[PBE] TiSi₂TaC₄ (P3m1), +0.8% (11-20) biaxial strain: average DOS within approximately ±0.2 eV of the Fermi level = 0.288 states/eV per atom, total energy per atom referenced to zero strain = 1.754 meV per atom, mean in-plane normal stress in the tension-positive convention = 3.116 GPa
[PBE] Y₂Ga₂AlInN₆ (P1), +1.6% (001) biaxial strain: longest center-to-vertex distance in the Ga coordination polyhedron = 2.072 Å, strain perpendicular to the (001) plane = -1.328 %
[r2SCAN] HfZrTiSiO₈ (P2), -2% (100) biaxial strain: V/N = 11.7 Å^3/atom
[PBE] Pb₄Se₃S (Pm-3m): ν_VRH = 0.261, polycrystalline P-wave velocity = 3.286 km/s, polycrystalline transverse sound velocity = 1.868 km/s, Debye temperature (elastic) = 200.4 K
[PBE] PbSiC2 (R3m): V/N = 14.4 Å^3/atom
[PBE] Pb2SnTiO6 (P4mm) (remark: without LO-TO splitting): ω_max(Γ) = 728 cm^-1
[PET-OMAD-S (machine-learned potential)] CdHgSe₂ (P3m1), under uniaxial strain of -2.4% in the [1-100] direction: V/N = 28.3 Å^3/atom
[PBEsol] dihafnium nitride (P4₂/mnm), +2% biaxial strain in (001), no Poisson relaxation: average DOS within approximately ±0.2 eV of the Fermi level = 0.422 states/eV per atom, total energy per atom referenced to zero strain = 17.67 meV per atom, mean in-plane normal stress in the tension-positive convention = 9.033 GPa
[PBE] HfO2 (P42/nmc), -1% biaxial strain in the (001) plane (remark: doubtful): optical anisotropy Δn (n_e − n_o) = -0.099
[r2SCAN+rVV10] SnHfO₃ (R-3), -1.5% (0001) biaxial strain: effective mass of electrons = 0.98 m0
[PET-OMAD-S (machine-learned potential)] Sc₂InBN₄ (P3m1): V/N = 12.6 Å^3/atom
[r2SCAN] WMoS₄, isolated sheet, uniaxially strained in-plane by +1%, normal to a shortest lattice vector: in-plane transverse strain = -0.239 %
[PBEsol] La₂FeAlO₆ (R-3), +1% biaxial strain in (0001), no Poisson relaxation: largest local spin magnetic moment μ_spin = 0.884 μB
[PET-MAD-S 1.6 (machine-learned potential)] In₄P₂AsSb (Cm): bulk modulus = 56 GPa
[LDA] In₃GaSbAs₃ (Pmm2), +2% (001) biaxial strain: total energy per atom referenced to zero strain = 5.312 meV per atom, mean in-plane normal stress in the tension-positive convention = 1.424 GPa
[GFN1-xTB (tight binding)] MoSSe (P3m1), +1.5% (0001) biaxial strain (remark: doubtful: it relaxed to a cell whose proportions differ from the given one's by over 8%): V/N = 19.5 Å^3/atom
[WC] Te (P3121), at 4 GPa (remark: doubtful: it includes the strain energy of another functional's geometry): enthalpy with the Pm-3m phase taken as zero = -1.04 meV per atom
[PBE] GeSiO₄ (F-43m), lattice parameters set to ZrSiO₄ values: lowest ω_opt(Γ) (< 0 if imaginary) = 153.7 cm^-1, optical anisotropy Δn (n_e − n_o) = 0.000
[r2SCAN] P2O5 (Fdd2): calculated lowest direct bandgap = 6.145 eV
[PBEsol] Na₂SnSe₃ (P-1): ΔE_f = -0.73 eV/atom
[SevenNet-l3i5 (machine-learned potential)] YSc2In2N5 (Imm2), +0.5% uniaxial strain along [100]: V/N = 12.9 Å^3/atom
[PBE+D3(BJ)] In4As3P (P-43m) (remark: doubtful): lowest ω_opt(Γ) (< 0 if imaginary) = 48.28 cm^-1
[LDA] titanium disulfide (P-3m1), +3% biaxial strain in (0001), no Poisson relaxation: lowest ω_opt(Γ) (< 0 if imaginary) = 154.4 cm^-1
[optB86b-vdW] Ge₃Si (R3m): V/N = 22.4 Å^3/atom